| compound | symmetry | case | method | result |
|---|---|---|---|---|
| Al3Cu2Pd | P4/mmm | - | r²SCAN | DOS within ~0.2 eV of EF 0.208 states/eV per atom; direction-averaged Drude plasma frequency 6.330 eV; unscreened plasma energy in the basal plane 6.719 eV; Drude plasma frequency for light polarized along c 5.470 eV; direction-averaged ρλ 12.21 10⁻¹⁶ Ω m²; ρλ figure of merit for basal-plane transport 10.90 10⁻¹⁶ Ω m² |
| Ni3RuLu2 | R-3m | -3.6% biaxial strain in the (10-10) plane, other dimensions held | HSE | DOS within ~0.2 eV of EF 0.621 states/eV per atom; E_strain 43.70 meV atom⁻¹; mean in-plane normal stress in the tension-positive convention -14.28 GPa |